non-crystalline In-Ga oxide of metal composition In:Ga = 1:1, O atom (bonded to 4 In; 3.08 Å from the defect) at interstitial H (charge -1; as a hydroxyl; nearest metals Ga at 2.3 Å, Ga at 2.5 Å, In at 2.5 Å, In at 3.2 Å and In at 3.2 Å) by r²SCAN (remark: not checked against measurements; a learned potential made the glass; metals trap two of the electrons, and in HSE06 such forms are almost never as stable as charge +1; includes a lasting rearrangement of the glass; without the cell's charged background, about 0.2 eV higher per unit of positive charge; with the core hole its sign may differ) => initial-state O 1s binding-energy shift (relative to its element's mean in the defect-free film) -0.61 eV, initial-state O 1s binding-energy shift (relative to the same atom without the defect) -0.34 eV
non-crystalline In-Zn oxide of metal composition In:Zn = 2:1, O atom (bonded to 2 In and 1 Zn; 3.25 Å from the defect) at an O vacancy holding one H (charge +1; as H on metal; the missing O was bonded to 1 In and 2 Zn; nearest metals Zn at 1.9 Å, In at 1.9 Å, Zn at 2.4 Å, In at 3.4 Å and In at 3.5 Å) by r²SCAN (remark: not checked against measurements; a learned potential made the glass; without the cell's charged background, about 0.2 eV higher per unit of positive charge; with the core hole its sign may differ) => initial-state O 1s binding-energy shift (relative to its element's mean in the defect-free film) -0.42 eV, initial-state O 1s binding-energy shift (relative to the same atom without the defect) -0.02 eV
non-crystalline In-Ga oxide of metal composition In:Ga = 2:1, O atom (neighbours In at 2.03 Å (which has 5 O), Ga at 2.08 Å (5 O), In at 2.26 Å (6 O), In at 2.33 Å (6 O); 2.65 Å from the defect) at an O vacancy holding one H (charge -1; as H on metal; the missing O was bonded to 2 In and 1 Ga; nearest metals Ga at 1.8 Å, In at 2.0 Å, In at 2.4 Å, In at 3.4 Å and In at 3.5 Å) by r²SCAN (remark: not checked against measurements; a learned potential made the glass; it may ionize in a larger cell; metals trap two of the electrons, and in HSE06 such forms are almost never as stable as charge +1; includes a lasting rearrangement of the glass; without the cell's charged background, about 0.2 eV higher per unit of positive charge; with the core hole its sign may differ) => initial-state O 1s binding-energy shift (relative to its element's mean in the defect-free film) -0.24 eV, initial-state O 1s binding-energy shift (relative to the same atom without the defect) 0.51 eV
non-crystalline Ga-Zn oxide of metal composition Ga:Zn = 1:1, O atom (bonded to 1 Ga and 2 Zn; 3.11 Å from the defect) at an O vacancy (charge +2; the missing O was bonded to 2 Ga and 1 Zn; nearest metals Ga at 1.7 Å, Ga at 2.0 Å, Zn at 2.3 Å, Ga at 2.6 Å and Ga at 2.7 Å) by r²SCAN (remark: not checked against measurements; a learned potential made the glass; without the cell's charged background, about 0.2 eV higher per unit of positive charge; with the core hole its sign may differ) => initial-state O 1s binding-energy shift (relative to its element's mean in the defect-free film) -0.19 eV, initial-state O 1s binding-energy shift (relative to the same atom without the defect) -0.12 eV
non-crystalline Ga-Zn oxide of metal composition Ga:Zn = 1:2, O atom (bonded to 1 Ga and 3 Zn; to 1 Ga and 2 Zn without the defect; 2.70 Å from the defect) at interstitial H (charge -1; as a hydroxyl; nearest metals Zn at 2.2 Å, Zn at 2.4 Å, Zn at 2.4 Å, Zn at 2.5 Å and Zn at 2.6 Å) by r²SCAN (remark: not checked against measurements; a learned potential made the glass; metals trap two of the electrons, and in HSE06 such forms are almost never as stable as charge +1; includes a lasting rearrangement of the glass; without the cell's charged background, about 0.2 eV higher per unit of positive charge; with the core hole its sign may differ) => initial-state O 1s binding-energy shift (relative to its element's mean in the defect-free film) 0.09 eV, initial-state O 1s binding-energy shift (relative to the same atom without the defect) -0.11 eV
amorphous In-Ga-Zn-O (In:Ga:Zn = 2:3:1), O atom (bonded to 1 In, 1 Ga and 1 Zn; 2.66 Å from the defect) at an O vacancy with one H 6.0 Å away (charge -1; as H on metal; the missing O was bonded to 1 In and 2 Ga; the metals nearest to the vacant site are In at 2.0 Å, Zn at 2.3 Å, Ga at 2.5 Å, Ga at 3.0 Å and In at 3.1 Å) by r²SCAN (remark: not checked against measurements; a learned potential made the glass; it may ionize in a larger cell; metals trap two of the electrons, and in HSE06 such forms are almost never as stable as charge +1; without the cell's charged background, about 0.2 eV higher per unit of positive charge; with the core hole its sign may differ) => initial-state O 1s binding-energy shift (relative to its element's mean in the defect-free film) -0.82 eV, initial-state O 1s binding-energy shift (relative to the same atom without the defect) -0.03 eV
amorphous In-Ga-Zn-O (In:Ga:Zn = 2:1:2), O atom (bonded to 1 In, 2 Ga and 1 Zn; 2.82 Å from the defect) at an O vacancy (charge +2; the missing O was bonded to 2 In and 1 Zn; nearest metals In at 2.3 Å, Zn at 2.6 Å, Zn at 2.8 Å, In at 2.9 Å and Zn at 3.2 Å) by r²SCAN (remark: not checked against measurements; a learned potential made the glass; without the cell's charged background, about 0.2 eV higher per unit of positive charge; with the core hole its sign may differ) => initial-state O 1s binding-energy shift (relative to its element's mean in the defect-free film) 0.70 eV, initial-state O 1s binding-energy shift (relative to the same atom without the defect) 0.15 eV
amorphous InGaZnO4 of low density (4.75 g/cm³), O atom (bonded to 2 In and 2 Zn; 3.08 Å from the defect) at an O vacancy holding one H (charge -1; as H on metal; the missing O was bonded to 2 In, 1 Ga and 1 Zn; nearest metals In at 1.7 Å, Ga at 2.0 Å, In at 2.4 Å, Zn at 2.7 Å and Zn at 3.4 Å) by r²SCAN (remark: not checked against measurements; a learned potential made the glass; it may ionize in a larger cell; metals trap two of the electrons, and in HSE06 such forms are almost never as stable as charge +1; without the cell's charged background, about 0.2 eV higher per unit of positive charge; with the core hole its sign may differ) => initial-state O 1s binding-energy shift (relative to its element's mean in the defect-free film) 0.38 eV, initial-state O 1s binding-energy shift (relative to the same atom without the defect) 0.20 eV
amorphous Ga-Zn oxide (Ga:Zn = 2:1), O atom (bonded to 2 Ga and 1 Zn; 3.89 Å from the defect) at an O vacancy (charge +2; the missing O was bonded to 2 Ga and 1 Zn; nearest metals Zn at 2.6 Å, Zn at 3.0 Å, Ga at 3.1 Å, Ga at 3.2 Å and Ga at 3.6 Å) by r²SCAN (remark: not checked against measurements; a learned potential made the glass; without the cell's charged background, about 0.2 eV higher per unit of positive charge; with the core hole its sign may differ) => initial-state O 1s binding-energy shift (relative to its element's mean in the defect-free film) 0.19 eV, initial-state O 1s binding-energy shift (relative to the same atom without the defect) -0.06 eV
non-crystalline In-Zn oxide of metal composition In:Zn = 1:2, O atom (bonded to 1 In and 3 Zn; 2.56 Å from the defect) at an O vacancy with one H 3.9 Å away (charge -1; as H on metal; the missing O was bonded to 1 In and 3 Zn; the metals nearest to the vacant site are In at 1.7 Å, Zn at 1.8 Å, In at 2.4 Å, In at 2.5 Å and Zn at 3.2 Å) by r²SCAN (remark: not checked against measurements; a learned potential made the glass; it may ionize in a larger cell; metals trap two of the electrons, and in HSE06 such forms are almost never as stable as charge +1; includes a lasting rearrangement of the glass; without the cell's charged background, about 0.2 eV higher per unit of positive charge; with the core hole its sign may differ) => initial-state O 1s binding-energy shift (relative to its element's mean in the defect-free film) 0.34 eV, initial-state O 1s binding-energy shift (relative to the same atom without the defect) -0.32 eV
non-crystalline In-Ga oxide of metal composition In:Ga = 1:5, O atom (neighbours Ga at 1.81 Å (which has 4 O), Ga at 1.91 Å (4 O), Ga at 2.01 Å (6 O); 3.63 Å from the defect) at an O vacancy (charge 0; the missing O was bonded to 3 Ga; nearest metals Ga at 1.4 Å, Ga at 1.8 Å, Ga at 2.2 Å, Ga at 3.4 Å and Ga at 3.4 Å) by r²SCAN (remark: not checked against measurements; a learned potential made the glass; with the core hole its sign may differ) => initial-state O 1s binding-energy shift (relative to its element's mean in the defect-free film) 0.12 eV, initial-state O 1s binding-energy shift (relative to the same atom without the defect) 0.57 eV
amorphous In-Ga-Zn oxide (In:Ga:Zn = 3:1:1), O atom (bonded to 2 In and 1 Ga; 3.24 Å from the defect) at an O vacancy (charge +2; the missing O was bonded to 4 In; nearest metals In at 2.2 Å, In at 2.4 Å, In at 2.5 Å, In at 2.8 Å and Zn at 3.3 Å) by r²SCAN (remark: not checked against measurements; a learned potential made the glass; includes a lasting rearrangement of the glass; without the cell's charged background, about 0.2 eV higher per unit of positive charge; with the core hole its sign may differ) => initial-state O 1s binding-energy shift (relative to its element's mean in the defect-free film) -0.40 eV, initial-state O 1s binding-energy shift (relative to the same atom without the defect) 0.20 eV